DFT results

[DFT-PBEsol] anatase-phase TiO₂ with 1 Ti replaced by In and 1 O replaced by Cl in a cell of 16 formula units, stress-free Pm cell, most stable ordering found, in the frame of the ideal anatase cell with a ≤ b (remark: the same calculation in PBEsol on the r2SCAN+rVV10 structure missed its lab check): optical dielectric constant along the a axis = 6.67, ε^∞_bb = 6.40, optical-frequency dielectric constant for E ∥ c = 6.10